Bi2CoFeO6 (P4mm) was studied in HSE06, where its maximum on-site magnetic moment equals 3.74 μ_B, its J_s equals 0.09 T and its energy change from FM to the most stable non-FM ordering equals -116 meV per magnetic atom.
Mg4MnO5 (I4/m) (double counting: following, kelvin: 600) was studied in PBEsol+DMFT at 600 K with no U on the anions, paramagnetic, where its paramagnetic DMFT band gap equals 2.2 eV, its maximum persistent local moment μ_loc (one Cartesian component, paramagnetic DMFT) equals 4.8 μ_B and its maximum root-mean-square z component of the instantaneous local moment in DMFT equals 4.78 μ_B.